Computed values

| compound | space group | theory | absorption cross section per unit volume of a small sphere in water from 400 to 700 nm [μm²/μm³] | absorption cross section per unit volume of a small sphere in water from 700 to 1350 nm [μm²/μm³] |
|---|---|---|---|---|
| CaPd3S4 | Pm-3n | r2SCAN | 15 | 3.6 |
| orthorhombic Mg-Rh-Pt compound Mg6Rh5Pt | Immm, No. 71 | r2SCAN | 25 | 6.1 |
| Co4RhIr | F-43m | r2SCAN | 14 | 3.6 |
| EuCu4As2 | R-3m | r2SCAN | 14 | 6.6 |